First-principles data

Calculations on the gas-phase DEA reaction CClI + e⁻ → CI + Cl⁻ with CCSD(T)//ωB97X-D3(BJ) (remark: not checked against measurements) yield a minimum energy thermochemically required for the reaction at 0 K of -0.20 eV.